Calculated properties

When tetragonal ZnMg2N2 (#139) is calculated with PBEsol+D3(BJ), the computed Eg^dir is 0.370 eV.